When Ru at an interstitial site in 4H-SiC (4H polytype, charge -1, spin 1/2, about C1 symmetry, nucleus: Si with 4 C at 1.86 to 2.01 Å and 1 Ru at 2.28 Å, 2.28 Å from the atom with the most spin) is calculated with DD-PBE0 on HSE06 geometries (remark: the isotropic part lacks core polarization), the A_iso(²⁹Si) is 13.3 MHz and the axial component b of the ²⁹Si hyperfine tensor (A∥ = a + 2b) is -0.63 MHz.